Calculated properties

formula	space group	theory	formation energy [eV/atom]
TiNb2PtCu6	P4mm	DFT (PBEsol)	-0.1